{"compound": "GaN5Zr3", "space_group": "P21/c, No. 14", "method": "DFT (r2SCAN)", "computed minimum vertical gap between the valence and conduction bands [eV]": 1.74}
{"compound": "Cu2TiTe2", "space_group": "P-3m1", "method": "HSE06+D3", "computed minimum vertical gap between the valence and conduction bands [eV]": 1.37, "mass density [g/cm^3]": 7.05, "E_hull (compound itself excluded from the hull) [meV/atom]": 145}